Calculated properties

When Hg2ZnS3 (Imm2) is calculated with r2SCAN+rVV10, the magnetic moment is 0.00 μB/atom.

We ran r2SCAN+U on Zn2W3O8 (P213) and found that its magnetic moment is 0.00 μB/atom.

When Ba2HgSe3 (Pnma) is calculated with r2SCAN+rVV10, the magnetic moment is 0.00 μB/atom.

When La3Pd6Ga2 (Im-3m) is calculated with r2SCAN meta-GGA (remark: the magnetic order is undecided), the magnetic moment is 0.00 μB/atom.

We ran r2SCAN meta-GGA on chalcopyrite CuBSe2 (I-42d) and found that its magnetic moment is 0.00 μB/atom.

When AuAlSnTe4 (P2/m) is calculated with HSE06+D3, the magnetic moment is 0.00 μB/atom.

When TiIrBe2 (Fm-3m) is calculated with DFT-LDA, the magnetic moment is 0.00 μB/atom.

We ran r2SCAN meta-GGA on Sc2RuN (I4mm) (remark: the magnetic order is undecided) and found that its magnetic moment is 0.04 μB/atom.

We ran r2SCAN meta-GGA on LiZr3TaN6 (C2) and found that its magnetic moment is 0.00 μB/atom.

When Zn(OH)Cl (Pna21) is calculated with DFT (PBEsol), the magnetic moment is 0.00 μB/atom.

When CaGa2O4 (P2/m) is calculated with r2SCAN meta-GGA, the magnetic moment is 0.00 μB/atom.

We ran DFT (PBEsol) on TmGaAl (P-6m2) (remark: 4f moments left out) and found that its magnetic moment is 0.00 μB/atom.

When Li2Ge2O5 (lithium digermanate) (Imm2) is calculated with r2SCAN meta-GGA, the magnetic moment is 0.00 μB/atom.

When InS (indium(II) sulfide) (P-3m1) is calculated with HSE06+D3, the magnetic moment is 0.00 μB/atom.

When KSrBiTeO6 (P21) is calculated with r2SCAN meta-GGA, the magnetic moment is 0.00 μB/atom.

When HfWTe (P4/nmm) is calculated with r2SCAN+rVV10, the magnetic moment is 0.00 μB/atom.

We ran r2SCAN meta-GGA on FeCoBe8AlSi (R3m) and found that its magnetic moment is 0.00 μB/atom.

We ran r2SCAN meta-GGA on Sr3Pd2Cu (P-3m1) and found that its magnetic moment is 0.00 μB/atom.

We ran r2SCAN meta-GGA on α-aluminum trifluoride and found that its magnetic moment is 0.00 μB/atom.

We ran r2SCAN meta-GGA on wurtzite-derived Zn3MoN4 and found that its magnetic moment is 0.00 μB/atom.

When Mg3In2B2 (P-6m2) is calculated with r2SCAN meta-GGA, the magnetic moment is 0.00 μB/atom.

When ZnAl2GeSb4 (I-4) is calculated with r2SCAN+rVV10, the magnetic moment is 0.00 μB/atom.

When Ru2OsGa3Al3 (P4/nmm) is calculated with r2SCAN meta-GGA, the magnetic moment is 0.00 μB/atom.

When HoTm (P4/mmm) is calculated with r2SCAN meta-GGA (remark: 4f moments left out), the magnetic moment is 0.00 μB/atom.